DFT results

[r2SCAN] Y5NiSe4 (I4/m) (remark: the magnetic order is undecided): net magnetic moment = 0.08 μB per atom